DFT results

Formula	Case	Functional	Remark	E_seg relative to a substitutional site in bulk Mo (negative if bound) [eV]
Ag at a Σ = 11 (332)[1-10] symmetric tilt GB in body-centred cubic Mo	substituting for Mo 0.7 Å from the boundary plane, one solute atom per 0.93 nm²	r2SCAN meta-GGA	this method missed its lab check	-1.02